Compound & Space group & System & Theory & Remark & Result \\
\hline
orthorhombic PdRuO4(100) surface & Cmmm, no. 65 & - & DFT-r2SCAN & - & γ_surf 0.91 J/m^2 \\
rhombohedral YBi2Te4 & R-3m, no. 166 & - & r2SCAN+rVV10 & - & net magnetization 0.00 μ_B/atom \\
rhombohedral Mg3Ti4Co4Cu3Sb7(2-1-13) surface & R3, no. 146 & treated as non-magnetic & DFT-r2SCAN & may be polar & γ_surf 1.38 J/m^2 \\
rhombohedral Ni2PtSe4 & R-3m, no. 166 & - & DFT-r2SCAN & - & net magnetization 0.00 μ_B/atom \\